Calculated properties

Compound & Space group & Theory & Main component V$_{zz}$ of the EFG tensor at Nb [×10²¹ V/m²] & Niobium electric field gradient (EFG) asymmetry parameter & Nb quadrupolar coupling magnitude [MHz] & Highest Nb NQR frequency [MHz] & Main component V$_{zz}$ of the EFG tensor at Mn [×10²¹ V/m²] & Manganese electric field gradient (EFG) asymmetry parameter \\
\hline
GeMnNb & P-62m, no. 189 & r2SCAN & 2.82 & 0.88 & 21.8 & 3.39 & 1.21 & 0.76 \\